| formula | symmetry | theory | remark | total magnetic moment per atom [Bohr magnetons per atom] |
|---|---|---|---|---|
| orthorhombic Hf3PbO | #63 | r2SCAN meta-GGA | - | 0.00 |
| tetragonal Rb4TeO5 | #79 | r2SCAN meta-GGA | - | 0.00 |
| cristobalite-type BPO4 | #82 | rev-vdW-DF2 | - | 0.00 |
| Ti2V | I4/mmm | r2SCAN meta-GGA | - | 0.00 |
| cubic Zr4Zn2N | #227 | r2SCAN meta-GGA | - | 0.00 |
| C40 VSi2 | #181 | optB86b-vdW | - | 0.00 |
| MgGe2O3 | Pnma | r2SCAN meta-GGA | - | 0.00 |
| orthorhombic Zr5Al | #65 | r2SCAN meta-GGA | - | 0.00 |
| Fe4CoAl2 | R-3m | r2SCAN meta-GGA | - | 1.58 |
| Mo12NiSi3 | Pmmm | r2SCAN+rVV10 | - | 0.00 |
| orthorhombic La3SbN2 | #59 | r2SCAN+rVV10 | - | 0.00 |
| tetragonal SrZnCl4 | #88 | r2SCAN+rVV10 | - | 0.00 |
| rhombohedral MgPtF6 | #148 | r2SCAN meta-GGA | - | 0.00 |
| Co5Al6 | Immm | r2SCAN meta-GGA | the magnetic order is undecided | 0.00 |
| monoclinic TaNb3V4O20 | #6 | r2SCAN meta-GGA | - | 0.00 |
| monoclinic Ag2HgGeSe3S | #8 | r2SCANh | - | 0.00 |
| orthorhombic WGe2 | #62 | revTPSS | - | 0.00 |
| orthorhombic Er4GeS2 | #63 | r2SCAN meta-GGA | 4f moments left out | 0.00 |
| trigonal NiAuSn2 | #164 | r2SCAN+rVV10 | - | 0.00 |
| triclinic SiTeS | #2 | r2SCAN meta-GGA | - | 0.00 |
| orthorhombic Y2SeS2 | #62 | r2SCAN meta-GGA | - | 0.00 |
| orthorhombic GdCo2In | #51 | r2SCAN meta-GGA | - | 0.00 |
| Sr6GaN5 | P63/mcm | r2SCAN+rVV10 | - | 0.00 |
| Ba8Rh2H | C2/m | r2SCAN+rVV10 | - | 0.00 |
| Mg5CdS6 | P31m | HSE06 hybrid DFT | - | 0.00 |
| monoclinic Co3(P2O7)2 | #14 | r2SCAN+U | - | 0.00 |
| tetragonal Ca3In4Sn | #140 | r2SCAN+rVV10 | - | 0.00 |
| Pr2Rh2Cu | C2/c | r2SCAN meta-GGA | 4f moments left out | 0.00 |
| orthorhombic ThCu3 | #63 | vdW-DF-cx | - | 0.00 |
| ThZnAsN | R-3m | r2SCAN meta-GGA | - | 0.00 |
| monoclinic Cu2HgSnSe2S2 | #5 | HSE06 hybrid DFT | - | 0.00 |
| rhombohedral Ge2Te3 | #167 | HSEsol | - | 0.00 |